Calculated properties

formula  space group  system  theory  remark  result
zircon (ZrSiO$_4$)  -  pair made of an Y-for-Zr substitution and a vacancy on the O sublattice, charge 0, spin 1/2, about Cs symmetry, nucleus: O with 1 Si at 1.62 Å, 1 Zr at 2.12 Å and 1 Y at 2.34 Å, 3.53 Å from the atom with the most spin, mean of 2 alike  HSE06 hybrid DFT  this charge is never the stable one  a$_{iso}$(¹⁷O) -4.02 MHz; axial component of the ¹⁷O hyperfine tensor, (A∥ − A$_{iso}$)/2 -1.77 MHz; nuclear quadrupole coupling constant of ¹⁷O -3.19 MHz; asymmetry parameter of the electric-field-gradient (EFG) tensor 0.12; Voronoi spin population of the atom 0.018 electrons; PAW-sphere s spin population of the atom 0.001 electrons
solid Ni(C9H21Si2)2 (C9H21Si2 has SMILES C[Si](C)(C)C=C[CH-][Si](C)(C)C)  -  molecular crystal, space group P-1  rev-vdW-DF2  -  mass per unit volume 1.132 g/cm³; lowest optical phonon frequency at q = 0 20 cm^-1
bare Pt(111) surface  -  C atom (in C2H6N; bonded to 3 H and N; one of 2 alike) of the adsorbed product of the step Hf(NMe2)4 → Hf(NMe2)3* + NMe2*, coverage 0.94 per nm²  RPBE ΔSCF on r2SCAN+rVV10 geometries  its lab check passed, but had no case like this; the program warned about the relaxation's electronic state; the product may have lower forms  C 1s binding energy (referenced to the Fermi level, calibrated to one measured line) 284.85 eV
MoF$_5$(ads) on NH-precovered Mo(110) with a NH areal density of 10.7 × 10^14 cm⁻²  -  1.12 nm² cell  RPBE//rev-vdW-DF2  the same calculation in rev-vdW-DF2 missed its lab check on clean surfaces; the layer rearranges into a higher form than its reference, and a lower one may exist; an adsorbed state may be short-lived; it may split as it lands  energy of adsorption (negative = exothermic) -0.87 eV; E$_{ads}$ − E$_{ads}$(clean surface), positive if weaker 1.75 eV
Si  -  pair made of a substitutional Au atom and C in an interstitial position, net spin 2 μB at charge +1 and 1 μB at charge 0  r2SCAN meta-GGA  the same atoms are lower as another defect; the spin is unsure; this method missed its lab check  (+1/0) charge transition level above the VBM 0.01 eV; (+1/0) charge transition level below the CBM 0.76 eV
bixbyite-phase In$_2$O$_3$ (111) surface after fluorination (3.4 × 10¹⁴ bridging F atoms/cm²)  -  Mo atom (in F5Mo; bonded to 5 F, and to O of the surface) of reacted MoF6 (split into F5MoO (with O from the slab, on In) and F (on In)), coverage 0.56 per nm²  r2SCAN ΔSCF on r2SCAN+rVV10 geometries  not checked against measurements; other products may be lower; less sure, as electrons probably drifted into a level that the hole pulls down; less sure for a transition metal in a compound  Mo 3d5/2 core-level shift with respect to Mo bound to 6 F atoms in gaseous MoF$_6$ -4.23 eV; final-state effect on the Mo 3d5/2 core-electron binding energy shift from Mo bonded to 6 F in gaseous MoF$_6$ -2.47 eV
reaction Zn(C2H5)2* → Zn(C2H5)* + C2H5* on Ru(0001) precovered with 3.1 Me-amd per nm²  -  1.59 nm² cell, Me-amd: N,N'-dimethylacetamidinate  harmonic transition-state theory on RPBE//rev-vdW-DF2  may be too fast, as any rise to the separated fragments isn't counted; the reactant is unbound in this method, so this means little  log10 of the rate constant of the forward reaction in s⁻¹ at 200 °C 7.9; log10 of the rate constant of the forward reaction in s⁻¹ at 300 °C 8.5; log10 of the rate constant of the forward reaction in s⁻¹ at 400 °C 9.0
gaseous SiF3(SMe)  -  name: trifluoro(methanethiolato)silane  binary-encounter-Bethe (BEB) theory on Hartree-Fock orbitals with an ωB97M-V threshold  this method missed its lab check  maximum total EI cross section 10.5 Å²
initially unpassivated GaAs(110) with fluorine adsorbed to an areal density of 8.9 atoms/nm²  -  removal of one surface atom as GaF3(g), 1.35 nm² cell  r2SCAN+rVV10  not checked against measurements; a rebuilt layer, which a real surface needn't reach; an upper bound  energy required for removal at the least strongly held site found, any ligands being taken from the surface 2.71 eV
gaseous AlH(NMe2)2  -  name: bis(dimethylamido)hydridoaluminium  binary-encounter-Bethe (BEB) theory on G0W0 levels//ωB97X-D3(BJ)  not checked against measurements  total EI cross section (10 eV) 0.479 Å²; total EI cross section (12 eV) 1.25 Å²; total EI cross section (15 eV) 3.28 Å²; total EI cross section (20 eV) 7.95 Å²; total EI cross section (30 eV) 14.6 Å²; total EI cross section (50 eV) 19.8 Å²
Zn on Hf's site near the interface of amorphous HfO2 on amorphous InGa3Zn2O8  -  1.3 Å into the amorphous HfO2 from interface 2, at a site bonded to 6 O  HSE06 hybrid DFT  one site in one model; a metastable level; involves a charge at which the stack's own anions bond to each other; not converged with the cell's size; a broken-symmetry spin state; this method missed its lab check; includes rebonding  ΔQ = (Σ m$_i$ ΔR_i²)^½ between charge states +2 and +1 11.2 amu^½ Å
inward diffusion of O at the Sc-terminated ScSi(010) surface  -  axes c < a < b, 1.7 O atoms/nm², from its most stable site on the surface to that up to 2.15 Å deep  RPBE on rescaled rev-vdW-DF2 geometries  not checked against measurements; run without spin, though it may be magnetic  effective barrier for the overall process, ZPE not included 2.43 eV
zinc-blende AlP  F-43m  Ir on Al's site, with the pure elements as reservoirs  r2SCAN with HSE06 band edges  not checked against measurements  defect formation enthalpy with the Fermi energy at midgap 2.77 eV; q minimizing the formation energy E$_f$(q) at E$_F$ = E$_g$/2 above the VBM 0.00 e
amorphous gallium-zinc oxide (5:1 Ga:Zn)  -  Zn atom (neighbours O at 1.95, 1.97, 1.98 and 2.00 Å; nearest metal Ga at 3.16 Å), defect-free, quenched sample 8  LAK ΔSCF on r2SCAN geometries  not checked against measurements; a learned potential made the glass  Zn 2p binding energy relative to the average for zinc in the defect-free film -0.03 eV
RuO4 adsorbed on Ru/Si-terminated CsCl-type RuSi(110) precovered with 7.2 CH3 per nm²  -  0.97 nm² cell  rev-vdW-DF2  this method missed its lab check on clean surfaces; the surface itself rearranges; an adsorbed state may be short-lived  energy of adsorption (negative = exothermic) -4.04 eV; E$_{ads}$ − E$_{ads}$(clean surface), positive if weaker 0.71 eV
a single Co adatom on Cu(100) with Ga in a quarter of its top layer  -  -  DFT (PBEsol)  not checked against measurements; the added element's arrangement is assumed  E$_a$ for hopping along the fast-diffusion direction 0.822 eV; energy barrier for the exchange mechanism with a surface atom 0.462 eV
strontium-doped tetragonal HfO$_2$ (P42/nmc) with a dopant cation fraction of 6.25%, compensating oxygen vacancies at a site fraction of 3.12% and the dopants filling neighboring cation planes one by one along the polar phase's c direction  -  stress-free, Hf30Sr2O62 cell  DFT (PBEsol)  the same calculation in r2SCAN+rVV10 missed its lab check; the tetragonal cell is distorted, and is tetragonal only on average  relative energy with respect to the ferroelectric Pca2_1 phase 8.2 meV per formula unit
gaseous Ti(CH2Ph)Cl3  -  name: (benzyl)trichlorotitanium  r2SCAN-D4//ωB97X-D3(BJ)  not checked against measurements  vertical ionisation energy (VIE) 8.30 eV; adiabatic IP 7.96 eV; EA_vert 1.57 eV; adiabatic electron affinity 2.08 eV; vertical photodetachment energy of the anion 2.35 eV
Si(CH$_3$)$_3$-H in water  -  before any attack on the bond shown by the dash  ωB97M-V/SMD//B3LYP-D4  -  Wiberg bond index of the Si–H bond to the leaving group 0.91; IAO partial charge of the central Si 1.24 e; IAO-derived partial atomic charge on the H being displaced -0.20 e; E(HOMO) -10.604 eV; LUMO energy (may be a diffuse state) 1.305 eV
C_P-doped InAlP$_2$ (P-4m2) at 1.56% site fraction, 3.4×10²⁰ C/cm³  -  ordered alloy, periodic array of neutral dopants, at the undoped r2SCAN lattice, no spin-orbit coupling  r2SCAN meta-GGA  not checked against measurements  distance of E$_F$ below the VB edge 0.147 eV; conduction band edge energy measured from the Fermi level 2.058 eV
cubic Y$_2$O$_3$  No. 206  vacancy on the Y sublattice, on the Y site with 6 O neighbours at a mean 2.28 Å, net spin 1 μB at charge 0 and 0 μB at charge -1  HISS  one charge is never the lowest (negative U); the host also self-traps holes; such barriers missed their lab check, and real ones can be far lower  Marcus activation energy for hole capture by the defect in charge state -1 0.11 eV
HfZrO$_4$  No. 7  pair made of a Sr-for-Hf substitution and H in an interstitial position, polar orthorhombic phase, Hf and Zr in alternate (001) planes, charge -1  r2SCAN meta-GGA  such values missed their lab check  O 1s initial-state CLS (binding-energy scale, perfect-crystal reference) of one atom at a distance of 1.2 Å from the defect centre 1.15 eV; O 1s initial-state CLS (binding-energy scale, perfect-crystal reference) of one atom at a distance of 2.1 Å from the defect centre -0.57 eV; O 1s initial-state CLS (binding-energy scale, perfect-crystal reference) of one atom at a distance of 2.3 Å from the defect centre -0.53 eV; O 1s initial-state CLS (binding-energy scale, perfect-crystal reference) of one atom at a distance of 2.5 Å from the defect centre -0.53 eV; oxygen 1s initial-state core-level shift (CLS) in binding energy with respect to the pristine crystal, for the one atom with the lower value among 2 inequivalent types 2.9 Å from the center of the defect -0.69 eV; initial-state O 1s core-level binding energy shift relative to the pristine crystal for an atom 2.9 Å from the defect center (higher value of 2 inequivalent site types at that distance) -0.08 eV
gaseous FeBr2(CO)4  -  name: dibromotetracarbonyliron  binary-encounter-Bethe (BEB) theory on Hartree-Fock orbitals with an ωB97M-V threshold  not checked against measurements  Maxwellian-averaged ionization rate coefficient at an electron temperature of 2 eV 5.7e-16 m³/s; Maxwellian-averaged ionization rate coefficient at an electron temperature of 3 eV 4.4e-15 m³/s; Maxwellian-averaged ionization rate coefficient at an electron temperature of 5 eV 2.7e-14 m³/s; Maxwellian-averaged ionization rate coefficient at an electron temperature of 10 eV 1.4e-13 m³/s
(33$\bar{6}$4) twin–matrix interface in TaN (structure type WC)  -  -  PBEsol + Landauer transport  the same calculation in r2SCAN missed its lab check on pure metals' clean boundaries; a lower structure may exist; sensitive to the cell, as the crystal has few channels  Sharvin-corrected specific resistance 52.4 fΩ m²; mean electron reflection probability 68.8 %; specific Landauer conductance (per unit area) 0.01311 ×10¹⁵ S/m²